{"compound": "AgPt2Sn4", "space_group": "No. 166", "system": "neutral Ag antisite on the Pt site, supercell size: 28 atoms, reference: pure elements", "method": "DFT-HSE06", "remark": "doubtful: it includes the strain energy of another functional's geometry", "formation energy [eV]": 2.15}
{"compound": "B2Ir5Mg2Mn", "space_group": "No. 127", "system": "neutral B antisite on the Mn site, supercell size: 40 atoms, reference: pure elements", "method": "DFT-r2SCAN", "remark": "not the ground state; doubtful: it includes the strain energy of another functional's geometry", "formation energy [eV]": 0.75}